Simulation summary

optB88-vdW run on hexagonal Ni2SnBi in P-6m2, 3/3 SL (remark: doubtful: it includes the strain energy of another functional's geometry) finished: formation enthalpy = -0.13 eV per atom
AM05 run on triclinic ZrSnS3Te in P1, 1/1 SL (remark: doubtful: it includes the strain energy of another functional's geometry) finished: formation enthalpy = -0.57 eV per atom
GGA-PBEsol run on tetragonal TiNbCu2Al4 in P-4m2 finished: formation enthalpy = -0.19 eV per atom
GGA-PBE run on trigonal HfZrTi2Nb2N6 in P3m1, 2/2 SL (remark: doubtful: it includes the strain energy of another functional's geometry) finished: formation enthalpy = -1.44 eV per atom
LDA run on trigonal Hf2SeTe3 in P3m1 (remark: doubtful: it includes the strain energy of another functional's geometry) finished: formation enthalpy = -0.95 eV per atom
GGA-PBE run on orthorhombic Hg2MgZnSe2Te2 in Pmm2, 1/1 SL finished: formation enthalpy = -0.47 eV per atom
BLYP run on chalcopyrite CuGaS2 in I-42d (remark: doubtful: it includes the strain energy of another functional's geometry) finished: formation enthalpy = -0.59 eV per atom
PET-MAD-S 1.6 (machine-learned potential) run on TiSSe, 2D slab (remark: doubtful: it includes the strain energy of another functional's geometry) finished: formation enthalpy = -1.39 eV per atom